With rev-vdW-DF2, we obtain for MoO(PhEt) adsorbed on Mo(111) (PhEt: ethylbenzene) (remark: this method missed its lab check) an E$_{f}$ (vs. Mo(s), CH$_{4}$(g), H$_{2}$O(g), H$_{2}$(g)) of 3.82 eV.
Calculations on Rh(cyclo[C(CHCH3)CHCHCHCH]) adsorbed on Rh(111) precovered with 3.0 I per nm² (1.01 nm² cell) with RPBE//rev-vdW-DF2 (remark: the same calculation in rev-vdW-DF2 missed its lab check on clean surfaces) yield a formation energy relative to Rh(s), CH$_{4}$(g) and H$_{2}$(g) of 9.00 eV and a change in adsorbate binding energy from the clean surface (positive = weakened, negative = strengthened) of 0.28 eV.
Calculations on the CCN/Ir(111) adsorption system with r2SCAN+rVV10//rev-vdW-DF2 (remark: the same calculation in rev-vdW-DF2 missed its lab check) yield an energy of formation from CH$_{4}$(g), NH$_{3}$(g) and H$_{2}$(g) of 4.03 eV.
Calculations on the CHCC/Ru(10-11) adsorption system with optB88-vdW//rev-vdW-DF2 (remark: the same calculation in rev-vdW-DF2 missed its lab check) yield a formation energy referenced to gas-phase CH$_{4}$ and H$_{2}$ of 3.02 eV.
Calculations on MoH(NH2)Cp2 adsorbed on Mo/N-terminated β-Mo2N(001) with r2SCAN+rVV10//rev-vdW-DF2 (remark: the same calculation in rev-vdW-DF2 missed its lab check; some starts fell apart, so it may be short-lived) yield an E$_{f}$ (vs. Mo(s), CH$_{4}$(g), NH$_{3}$(g), H$_{2}$(g)) of 8.66 eV.
Calculations on interstitial Cl in amorphous InGaZnO4 of low density (4.75 g/cm³) (at a site where it rests at charge -1 as a chloride ion, with Cl bonded to In at 2.60 Å, Ga at 2.67 Å, Fermi level at the conduction band minimum, against ½Cl2) with HSE06 (remark: a learned potential made the glass; not checked against measurements; one site in one model; includes a lasting rearrangement of the glass) yield an E$_{form}$, charge state -1 of -1.42 eV.
With r2SCAN+rVV10//rev-vdW-DF2, we obtain for SiFI adsorbate on the silicon-terminated (111) face of TiSi$_{2}$ in the C54 structure (remark: the same calculation in rev-vdW-DF2 missed its lab check; some starts fell apart, so it may be short-lived) a formation energy w.r.t. HF(g) + SiH$_{4}$(g) + HI(g) + H$_{2}$(g) of -2.50 eV.